step in which adsorbed RuOF4 and adsorbed B react to give adsorbed RuOF3 and adsorbed BF on Ru(0001) by harmonic transition-state theory on rev-vdW-DF2 (remark: this method missed its lab check on barriers; a lower path, on which other bonds change too, may exist) -> log10 of the forward rate constant in s⁻¹ (200 °C, per site at unit coverages) 2.7, log10 of the forward rate constant in s⁻¹ (300 °C, per site at unit coverages) 4.6, log10 of the forward rate constant in s⁻¹ (400 °C, per site at unit coverages) 5.9, log10 of the backward rate constant in s⁻¹ (300 °C, per site at unit coverages) -11.7